Task: estimate the PBEsol result for Si2GeO6 (C222) (+0.75% (001) biaxial strain).
Answer: longest Ge bond length in the first coordination shell 1.733 Å and ε_⊥ (normal to the (001) plane) -0.946 %

Q: What does rev-vdW-DF2 give for Pb5Ge3O8 (Cm) (-2% biaxial strain in the (010) plane)?
A: The longest Ge bond length in the first coordination shell is 1.969 Å and the ε_⊥ (normal to the (010) plane) is 0.735 %.

Task: estimate the r2SCAN result for Ti2SiGe (Pmma) (-1% (010) biaxial strain).
Answer: longest Ge bond length in the first coordination shell 2.598 Å and ε_⊥ (normal to the (010) plane) 1.381 %

Task: estimate the PBEsol result for Zn2GeSiN4 (Pc) (+0.75% (001) biaxial strain).
Answer: longest Ge bond length in the first coordination shell 1.875 Å and ε_⊥ (normal to the (001) plane) -0.514 %

Task: estimate the r2SCAN result for GeSi3O8 (C2/m) (-1% biaxial strain in the (010) plane).
Answer: longest Ge bond length in the first coordination shell 1.870 Å and ε_⊥ (normal to the (010) plane) 0.559 %

Task: estimate the PBE+D3(BJ) result for SnGeSe4 (P2/m) (+3% (100) biaxial strain).
Answer: longest Ge bond length in the first coordination shell 2.645 Å and ε_⊥ (normal to the (100) plane) -5.459 %

Q: What does PBEsol give for ZnMgLi4SiGeO8 (Pm) (at p = 4.5 GPa)?
A: The longest Ge bond length in the first coordination shell is 1.767 Å and the relative volume variation is -4.428 %.

Q: What does PBE give for SiGeN2O (Cc) (uniaxially strained by -1% along [100])?
A: The longest Ge bond length in the first coordination shell is 1.846 Å and the mean strain normal to the load axis is 0.141 %.

Task: estimate the rev-vdW-DF2 result for Ge3SO6 (Cmcm) (at 1 GPa).
Answer: longest Ge bond length in the first coordination shell 2.244 Å and relative volume variation -2.403 %

Q: What does PBE+D3(BJ) give for GeF2 (Pnma)?
A: The longest Ge bond length in the first coordination shell is 1.999 Å.

Task: estimate the r2SCAN+D3(BJ) result for beta-germanium(IV) bromide (+3% (001) biaxial strain).
Answer: longest Ge bond length in the first coordination shell 2.285 Å and ε_⊥ (normal to the (001) plane) -1.576 %

Q: What does r2SCAN give for Pd4SiGe3 (Pm) (at 20 GPa)?
A: The longest Ge bond length in the first coordination shell is 2.743 Å and the relative volume variation is -10.12 %.

Q: What does PBE give for Ir2GeSi (P21) (+0.75% (001) biaxial strain)?
A: The longest Ge bond length in the first coordination shell is 3.056 Å and the ε_⊥ (normal to the (001) plane) is -0.856 %.

Q: What does PBEsol give for Ge5SSe2Te2 (Cm) (-1.5% (001) biaxial strain)?
A: The longest Ge bond length in the first coordination shell is 3.036 Å and the ε_⊥ (normal to the (001) plane) is 1.252 %.

Q: What does PBEsol give for GeSi2N4 (Pm) (uniaxially strained by +3% along [100])?
A: The longest Ge bond length in the first coordination shell is 1.851 Å and the mean strain normal to the load axis is -0.835 %.

Q: What does PBEsol give for ZrPb2GeN4 (Cm) (at p = 15 GPa)?
A: The longest Ge bond length in the first coordination shell is 1.842 Å and the relative volume variation is -12.48 %.

Q: What does PBEsol give for SnMg2GeO6 (Cm) (-0.8% (100) biaxial strain)?
A: The longest Ge bond length in the first coordination shell is 1.856 Å and the ε_⊥ (normal to the (100) plane) is 0.883 %.

Q: What does PBE give for Pt2NiGe2 (Amm2) (at 5 GPa)?
A: The longest Ge bond length in the first coordination shell is 2.709 Å and the relative volume variation is -3.073 %.

Q: What does PBE give for Pt3NiGe2Si2 (Pm) (+1.6% biaxial strain in the (010) plane)?
A: The longest Ge bond length in the first coordination shell is 2.872 Å and the ε_⊥ (normal to the (010) plane) is -1.944 %.

Q: What does PBEsol give for Hf5W3Si6Ge2 (Pmm2) (uniaxially strained by -1.2% along [010])?
A: The longest Ge bond length in the first coordination shell is 3.231 Å and the mean strain normal to the load axis is 0.648 %.

Task: estimate the PBEsol result for Cu3AuGe4 (P2/m) (uniaxially strained by -1.5% along [100]).
Answer: longest Ge bond length in the first coordination shell 2.654 Å and mean strain normal to the load axis 0.438 %

Task: estimate the PBEsol result for Ir2Ni2SiGe3 (Pm) (+2% biaxial strain in the (001) plane).
Answer: longest Ge bond length in the first coordination shell 2.897 Å and ε_⊥ (normal to the (001) plane) -2.094 %

Task: estimate the PBE result for Pd2GeBi (Cm) (uniaxially strained by +0.5% along [100]).
Answer: longest Ge bond length in the first coordination shell 2.940 Å and mean strain normal to the load axis -0.196 %

Task: estimate the PBE result for Ni2SiGe (Pmc21) (uniaxially strained by -2.25% along [010]).
Answer: longest Ge bond length in the first coordination shell 2.454 Å and mean strain normal to the load axis 0.676 %

Task: estimate the PBE result for WMoGeSi3 (Amm2) (-2.25% uniaxial strain along [010]).
Answer: longest Ge bond length in the first coordination shell 2.683 Å and mean strain normal to the load axis 0.342 %

Task: estimate the rev-vdW-DF2 result for SnGeSeTe (Pm) (at 0.5 GPa).
Answer: longest Ge bond length in the first coordination shell 2.798 Å and relative volume variation -1.742 %

Task: estimate the PBEsol result for SnSi5Ge6 (Pmm2) (uniaxially strained by +0.75% along [010]).
Answer: longest Ge bond length in the first coordination shell 2.618 Å and mean strain normal to the load axis -0.168 %

Task: estimate the PBEsol result for NiCo5HfGe6 (Cmm2) (uniaxially strained by +0.75% along [100]).
Answer: longest Ge bond length in the first coordination shell 2.618 Å and mean strain normal to the load axis -0.169 %

Task: estimate the PBE result for Sn3Ge5C2 (Imm2) (+1.5% (001) biaxial strain).
Answer: longest Ge bond length in the first coordination shell 2.640 Å and ε_⊥ (normal to the (001) plane) -1.334 %

Q: What does PBE give for yttrium oxyorthogermanate (C2/c) (+1.6% (001) biaxial strain)?
A: The longest Ge bond length in the first coordination shell is 1.811 Å and the ε_⊥ (normal to the (001) plane) is -1.602 %.

Q: What does PBEsol give for Ge3Si3N8 (Imm2) (-1.5% (001) biaxial strain)?
A: The longest Ge bond length in the first coordination shell is 2.015 Å and the ε_⊥ (normal to the (001) plane) is 1.210 %.

Q: What does PBE give for NbTiGe2Si2 (C2) (-0.8% (100) biaxial strain)?
A: The longest Ge bond length in the first coordination shell is 3.316 Å and the ε_⊥ (normal to the (100) plane) is 0.349 %.